Crystal	Space group	System	Method	Remark	Result	expt.
Na3LiH4S4	P1	on the lattice of Na3LiH4Se4	DFT-r2SCAN	-	lowest zone-centre optic mode frequency (negative when imaginary) 77.82 cm⁻¹; ⟨ε∞⟩ 2.458; mean long-wavelength refractive index 1.568	-
Fe4AsP	Imma	-	DFT-r2SCAN	not the ground state; doubtful	volume 13.0 A^3/atom	-
YScIn2N4	P-42m	-	DFT-HSE06	-	calculated bandgap energy 1.83 eV	-
magnesium vanadium iodide (MgVI4)	R-3m, No. 166	+3.6% [11-20] uniaxial strain	r2SCAN+SOC	-	magnetic moment 0.50 Bohr magnetons per atom	-
BaCaCu4Si4	Cmmm	on the lattice of BaCaAu4Si4	SCAN	-	calculated bandgap energy 0.00 eV	-
AuLiCuPSe4	I-4, No. 82	-	MACE-MPA-0 (machine-learned potential)	-	formation energy from the elements -0.30 eV atom⁻¹	-
MgCu2GeTe4	I-42m, No. 121	-	optPBE-vdW	-	volume 29.7 A^3/atom	-
intermetallic RbKLiBi	P2_1/m, No. 11	-	SCAN	-	hole effective mass mh* harmonically averaged over directions 2.360 m_0; ΔH_mix relative to Rb2LiBi (Cmcm) and K2LiBi (Cmcm) 0.412 meV/atom	-
tantalum vanadium nitride (TaV2N3)	P6_3mc, No. 186	-	DFT-PBEsol	-	calculated bandgap energy 0.00 eV	-
cadmium mercury zinc sulfide (Cd2Hg2ZnS5)	Cm, No. 8	-	revPBE0	-	calculated direct band gap 2.147 eV	-
SnZnSe2	P63mc	on the lattice of SnZnS2	r2SCAN+rVV10	-	mean NN distance 2.471 Å; average Se-site bond length (first coordination sphere) 2.530 Å	-
BaAsH	R3m, No. 160	-	PET-MAD-S 1.6 (machine-learned potential)	-	lowest zone-centre optic mode frequency (negative when imaginary) 100.5 cm⁻¹	-
copper tin fluoride (CuSnF6)	P-1, No. 2	-3% [010] uniaxial strain	DFT-HSE06	-	a 5.200 Å; length of lattice vector b 5.210 Å; cell parameter along the c axis 5.441 Å; mass per unit volume 4.386 g/cm3; mean NN distance 1.934 Å; shortest Cu nearest-neighbour distance 1.932 Å	-
intermetallic CoPt4Ni	P4/mmm, No. 123	+0.75% [100] uniaxial strain	DFT-HSE06	-	electronic density of states near the Fermi level (within about 0.2 eV) 0.348 states/eV per atom; spin polarization near the Fermi level -14.90 %; max. atomic spin moment ms 2.450 μB; energy difference ΔE with respect to the unstrained lattice 0.854 meV/atom; uniaxial stress (+ tensile, − compressive) 2.329 GPa	-
BaAgBiS3	P21/m	-	DFT-r2SCAN	-	volume 26.4 A^3/atom	-
B1 CsF	-	-	DFT-r2SCAN	-	K0 26 GPa	bulk modulus 25 GPa